Calculated properties

r2SCAN+D3(BJ) gives C14H14N4O6 (P-1) (+3% uniaxial strain along [100]) a calculated lowest direct bandgap of 2.354 eV.